Computed values

cubic cadmium selenide (110) with a tetragonal molybdenum dioxide (100) overlayer
functional: r2SCAN+rVV10
shortest film–substrate distance: 2.19 Å
interface dipole (ID): -0.19 eV